DFT results

Compound, Space group, Case, Theory, Remark, Result
CsAgPo, P4/nmm, +1% (001) biaxial strain, DFT-HSE06, without LO-TO splitting, highest zone-center phonon frequency 84 cm-1
M'-type LuTaO4, -, -, DFT-r2SCAN, -, mean distance from Lu to its 6 nearest neighbours 2.278 Å
RbKAuBi, P21/m, -, DFT-PBEsol, -, shear modulus (Hill average) 7.09 GPa; Young's modulus (Hill average) 18.50 GPa; Poisson's ratio (Hill average) 0.305; longitudinal speed of sound in a polycrystal 2.037 km/s; transverse speed of sound in a polycrystal 1.078 km/s
HfZrCTe, P-6m2, -, PET-OMAD-S (machine-learned potential), -, shear modulus (Hill average) 93.12 GPa; Young's modulus (Hill average) 229.1 GPa; elastic constant C11 246.5 GPa; elastic constant C12 79.68 GPa; elastic constant C13 89.06 GPa; elastic constant C33 266.5 GPa
Cr2Te3Se, P21, -, SevenNet-0 (machine-learned potential), -, formation energy -0.25 eV/atom
TiZr5, C2/m, -, HISS, doubtful: it relaxed to a cell whose proportions differ from the given one's by over 8%, density of states within about 0.2 eV of the Fermi level 1.024 states/eV per atom
Pb5SSe4, I4/mmm, -, BEEF-vdW, -, formation energy -0.60 eV/atom
Hf2GeN4, I-42d, [001] axis strained uniaxially by -2.4%, DFT-PBEsol, -, volume 12.4 Å³/atom